DFT results

CaCuScS₃ [P2₁/m] by r²SCAN => avg. Bader vol. (Ca) 13.5 Å^3, avg. Bader vol. (Cu) 12.1 Å^3, avg. Bader vol. (Sc) 10.0 Å^3, avg. Bader vol. (S) 27.1 Å^3
Sc4In [I4/mmm] by r²SCAN => avg. Bader vol. (Sc) 20.2 Å^3, avg. Bader vol. (In) 32.9 Å^3
Zr₂TiIn₂ [C2/m] by r²SCAN => avg. Bader vol. (Zr) 19.8 Å^3, avg. Bader vol. (Ti) 15.5 Å^3, avg. Bader vol. (In) 26.2 Å^3
SrAu₆Al [P4/mmm] by r²SCAN => avg. Bader vol. (Sr) 18.6 Å^3, avg. Bader vol. (Au) 23.9 Å^3, avg. Bader vol. (Al) 5.5 Å^3
Hf4MnIn3 [P4/mmm] by r²SCAN => avg. Bader vol. (Hf) 18.4 Å^3, avg. Bader vol. (Mn) 18.3 Å^3, avg. Bader vol. (In) 24.5 Å^3
Sc₁₂Mn₅C₁₅ [P6̄2m] by r²SCAN => avg. Bader vol. (Sc) 10.4 Å^3, avg. Bader vol. (Mn) 14.6 Å^3, avg. Bader vol. (C) 14.1 Å^3
Fe₂Ni₈In [C2/m] by r²SCAN => avg. Bader vol. (Fe) 10.4 Å^3, avg. Bader vol. (Ni) 11.5 Å^3, avg. Bader vol. (In) 14.3 Å^3
Y₂ScPd₂ [P4/mbm] by r²SCAN => avg. Bader vol. (Y) 16.9 Å^3, avg. Bader vol. (Sc) 18.6 Å^3, avg. Bader vol. (Pd) 30.7 Å^3